Calculated properties

At the r2SCAN meta-GGA level, a neutral Cu-on-Sb antisite in CuMnSb in I-4m2 (24-atom cell) shows an electronic DOS in a window of about ±0.4 eV centered on the Fermi energy of 0.269 states/eV per atom, a spin polarization near E_F of -3.29 %, a net spin magnetization integrated over the cell of 0.354 Bohr magnetons and a largest local magnetic moment (spin contribution) of 4.184 Bohr magnetons.
At the DFT (PBEsol) level, neutral interstitial N (N_i) in tetragonal Nb4CN2 in #119 (35 atoms per supercell) shows an electronic DOS in a window of about ±0.4 eV centered on the Fermi energy of 0.415 states/eV per atom.
According to DFT (PBE), neutral antisite Si on the Ge sublattice (Si_Ge) in monoclinic ordered TiSi0.5Ge0.5 in #12 ((001) biaxial strain ε = +2.4% (indexed on the ordered crystal's axes), 36 atoms per cell) has an electronic DOS in a window of about ±0.4 eV centered on the Fermi energy of 0.614 states/eV per atom.
According to SCAN, δ-AuSn in P63/mmc has an electronic DOS in a window of about ±0.4 eV centered on the Fermi energy of 0.314 states/eV per atom.
At the DFT (PBEsol) level, a neutral interstitial H atom (H_i) in tetragonal Pd2SrGe2 in #139 (25 atoms per supercell) shows an electronic DOS in a window of about ±0.4 eV centered on the Fermi energy of 0.513 states/eV per atom.
According to DFT (PBE), Pb substituting for Zr in rock-salt ZrN in Fm-3m (1 in 16) (remark: doubtful: the k-mesh, or the interpolation on it, may be too coarse) has an electronic DOS in a window of about ±0.4 eV centered on the Fermi energy of 0.310 states/eV per atom.
According to DFT-LDA, a neutral vacant S site (Vac_S) (4-fold site) in hexagonal CuS (36 atoms per supercell) has an electronic DOS in a window of about ±0.4 eV centered on the Fermi energy of 0.470 states/eV per atom.
According to r2SCAN meta-GGA, orthorhombic NbZrTi2O8 in #21 has an electronic DOS in a window of about ±0.4 eV centered on the Fermi energy of 0.294 states/eV per atom, a spin polarization near E_F of 73.00 % and a largest local magnetic moment (spin contribution) of 0.357 Bohr magnetons.
According to r²SCAN+SOC, hexagonal InPdLu in #189 has an electronic DOS in a window of about ±0.4 eV centered on the Fermi energy of 0.528 states/eV per atom.
According to DFT (PBE), a neutral interstitial C atom (C_i) in tetragonal Ir2CuS4 in #141 (28 atoms per supercell) has an electronic DOS in a window of about ±0.4 eV centered on the Fermi energy of 0.274 states/eV per atom.
At the PBE+D3(BJ) level, Te incorporated on the Br sublattice (Te_Br) in tetragonal CuBrI in #115 (site fraction 1/8) shows an electronic DOS in a window of about ±0.4 eV centered on the Fermi energy of 0.912 states/eV per atom.
At the DFT (PBEsol) level, neutral antisite Si on the Pt sublattice (Si_Pt) (next to 2 Ge and 4 Si) in orthorhombic ordered PtGe0.5Si0.5 in #51 (32 atoms per supercell) shows an electronic DOS in a window of about ±0.4 eV centered on the Fermi energy of 0.315 states/eV per atom.
At the DFT (PBEsol) level, neutral antisite Au on the Zn sublattice (Au_Zn) in hexagonal ZnAu in #194 (32 atoms per supercell) (remark: doubtful: the k-mesh, or the interpolation on it, may be too coarse) shows an electronic DOS in a window of about ±0.4 eV centered on the Fermi energy of 0.273 states/eV per atom.
According to GFN1-xTB (tight binding), Bi incorporated on the Se sublattice (Bi_Se) (site 1 of 4) in trigonal MoTiS2Se2 in #156 (site fraction 1/12) has an electronic DOS in a window of about ±0.4 eV centered on the Fermi energy of 0.499 states/eV per atom.
At the r2SCAN meta-GGA level, Cd incorporated on the Li sublattice (Cd_Li) (next to 4 Ga and 4 Li) in cubic GaAuLi2 in #216 (site fraction 1/16) shows an electronic DOS in a window of about ±0.4 eV centered on the Fermi energy of 0.284 states/eV per atom.
At the r²SCAN+D3(BJ) level, I incorporated on the Se sublattice (I_Se) (site 2 of 2) in trigonal VTi2S4Se2 in #156 (site fraction 1/8) shows an electronic DOS in a window of about ±0.4 eV centered on the Fermi energy of 0.353 states/eV per atom, a spin polarization near E_F of 39.28 %, a net spin magnetization integrated over the cell of 4.537 Bohr magnetons and a largest local magnetic moment (spin contribution) of 1.210 Bohr magnetons.